First-principles data

Calculations on Cu3Sn (001) [Pmmn]/BaWO4 (001) [I41/a] with r2SCAN+rVV10 (remark: this method failed a lab check: work of separation) yield a work of interfacial separation of 0.413 J/m2.
With HSE06 + SOC, we obtain for the Si1−xGex (x = 0.09375)–Si heterointerface grown on Si0.75Ge0.25(110) a conduction band offset ΔE_c (positive if lower in the first layer) of -0.0519 eV, a valence band offset ΔE_v (positive if lower in the second layer) of 0.0510 eV, a calculated band gap of the first layer of 1.05 eV and a calculated band gap of the second layer of 1.05 eV.
With r2SCAN+rVV10, we obtain for I4/mmm WSi2(001) on Fm-3m NaF(100), fit 2 a minimum atom–atom distance between film and substrate of 1.74 Å and an interface dipole of 2.55 eV.
Calculations on NdTe (100) [Fm-3m]/Ni3Si (100) [Pm-3m] with r2SCAN+rVV10 yield a work of interfacial separation of 2.51 J/m2, a minimum atom–atom distance between film and substrate of 2.51 Å and a contact potential difference Φ(film) − Φ(substrate) of -1.65 eV.